First-principles data

fivefold-coordinated site on the α-AlF3 (01-12) surface, reaction Al* + 3 F* + 2 SiI4(g) → Al vacancy + AlFI2(g) + 2 SiFI3(g) at a top Al atom (originally bonded to 5 F), periodic surface cell, 1.92 nm² in area | RPBE//r2SCAN+rVV10 (remark: r2SCAN+rVV10 missed its lab check on which materials etch) | overall reaction energy per atom removed 2.82 eV